| Compound | Symmetry | Case | Method | Remark | Result | lab value |
|---|---|---|---|---|---|---|
| Pt-Pd-Zn compound PtPdZn2 | Pmmm, orthorhombic | (110)-oriented surface, t_film = 6.6 Å | PBE | doubtful: it includes the strain energy of another functional's geometry | surface energy 1.13 J/m² | - |
| yttrium oxide (Y2O3) | R-3c, rhombohedral | (0001)-oriented surface, t_film = 12.7 Å | LDA | - | electron affinity 1.32 eV | Y2O3 (Ia-3): electron affinity = 1.84 eV |
| SiGeO4 | Cmmm | (010) surface, 6.2 Å film | HSE06@PBE | - | ionization potential 9.35 eV | - |
| CaCd2Sb2 (calcium cadmium antimonide) | P-3m1, trigonal | point defect V_Cd^0, 30-atom simulation cell | PBEsol | - | mean outward shift of the defect site's first shell of neighbours -0.118 Å; largest shift of a host atom 0.195 Å | - |
| WZ aluminum arsenide | - | point defect P_As, 1 of 24 replaced | PBEsol | - | substitution energy -0.25 eV | - |
| niobium phosphide (NbP) | I41md, tetragonal | (100)-oriented surface, t_film = 8.4 Å | PBE | - | mean distance to the nearest neighbour 2.473 Å; distance between the film's outermost nuclei 6.644 Å; shortest distance between two atoms 2.395 Å | - |
| TiWSi4 (titanium tungsten silicide) | F222, orthorhombic | (110)-oriented surface, t_film = 8.1 Å | PBEsol | - | mean distance to the nearest neighbour 2.478 Å; distance between the film's outermost nuclei 7.306 Å; shortest distance between two atoms 2.430 Å | - |
| ordered In0.25Ga0.75N | Amm2, orthorhombic | point defect H_i^0, in-plane biaxial strain of -0.5%, (010) orientation (pseudocubic {110}), 32-atom simulation cell | PBE | - | largest shift of a host atom 0.193 Å | - |
| FeCoB2 (iron cobalt boride) | Pmc21, orthorhombic | (010)-oriented surface, t_film = 11.8 Å | PBEsol | - | net magnetic moment 0.43 μB per atom | - |
| Cu2GaAlS4 (copper gallium aluminum sulfide) | I-4, tetragonal | point defect Hg_Al, 1 of 4 replaced | PBE | - | lattice constant a 5.370 Å; lattice constant c 10.76 Å; mean distance from the doped site to its 4 nearest neighbours 2.529 Å; change in volume per atom 2.150 % | - |
| HfZrSiGeO8 | I-4, tetragonal | - | MACE-MPA-0 (machine-learned potential) | - | elastic constant C44 72.28 GPa; highest zone-centre vibration of the computed cell 791.7 cm⁻¹; energy of mixing from HfZrGe2O8 and HfZrSi2O8 in the I-4 structure 3.326 meV/atom; Poisson's ratio (Hill average) 0.317; longitudinal speed of sound in a polycrystal 7.144 km/s; transverse speed of sound in a polycrystal 3.701 km/s | - |
| MgHgZn2O4 (magnesium mercury zinc oxide) | P3m1, trigonal | (11-20)-oriented surface, t_film = 5.0 Å | PBE | - | ionization potential 5.63 eV | - |
| TaNbC2 | C2/m | (100) surface, 15.7 Å film | SevenNet-0 (machine-learned potential) | - | surface energy 2.75 J/m² | - |
| bismuth selenoiodide (BiSeI) | Pnma, orthorhombic | (010)-oriented surface, t_film = 6.3 Å | r2SCAN | - | ionization potential 5.76 eV | BiSeI (Pnma): ionisation energy = 6.3 eV (approximate, BiOI contamination on sample surface) |
| ordered Hf0.5Zr0.5O2 | - | (010)-oriented slab, ~7 Å thick ({100} of the parent tetragonal lattice) | HSE06 | - | ionization potential 6.86 eV | - |
| TiSi | Cmmm | (010) surface, 16.5 Å film | PBEsol | - | work function 3.66 eV | - |